Calculated properties

elementary step *SiClI₃ → *SiClI₂ + *I on the Ni/Si-terminated (010) facet of NiSi in the cell setting with b < a < c | harmonic transition-state theory on r²SCAN+rVV10//rev-vdW-DF2 (remark: the same calculation in rev-vdW-DF2 missed its lab check on barriers; it probably has a faster way to split; no saddle, as the path falls straight to the products; a reactant or product has no intact minimum) | log10 of the reverse reaction rate per site in s⁻¹ at unit coverages and 300 °C 1.2